First-principles data

[r2SCAN+D3(BJ)] C, N substituting for C in a sheet, 1 in 54: calculated E_gap (HOMO-LUMO) = 0.000 eV
[PBEsol] ordered CdSe0.5Te0.5 (R3m, #160), bismuth replacing selenium, 1 in 7: calculated E_gap (HOMO-LUMO) = 0.000 eV